First-principles data

formula & theory & remark & pressure [GPa] \\
\hline
glassy Si–N–H (44 at.% Si, 23 at.% N and 33 at.% H, mass density 2.417 g cm⁻³) & r2SCAN+rVV10 & a learned potential made the glass & 5.3 \\